rev-vdW-DF2 run on O3 adsorbate on Ru(0001) predosed with 1.3 dmpd per square nanometre, 1.59 nm² cell, dmpd: 2,4-dimethylpentadienyl (remark: includes a transfer of charge that depends on the cell, and is probably overstated; an adsorbed state may be short-lived; only a state on top of the layer, and a chemisorbed one may have been missed; it may split as it lands) finished: length of the longest O-O bond within the adsorbed species = 1.33 Å